First-principles data

With DFT (r2SCAN), we obtain for BInIrRh₂ (P4/mmm, #123) a volume of 14.0 Å³ per atom.
Calculations on LaScGa2 (P4/mmm) with DFT (r2SCAN) yield a volume of 22.4 Å³ per atom.
With DFT (r2SCAN), we obtain for Al₂N₄Sr₃ (C2/c, #15) a volume of 15.2 Å³ per atom.
With r2SCAN+rVV10, we obtain for BBr₄Rb (Pmn2₁, #31) a volume of 32.3 Å³ per atom.